First-principles data

When W6CoPtNi4 [Amm2] (-4.5% biaxial strain in the (100) plane) is calculated with r²SCAN, the maximum first-shell Pt–neighbour separation r_max is 2.755 Å and the εzz (z normal to the (100) plane) is 3.601 %.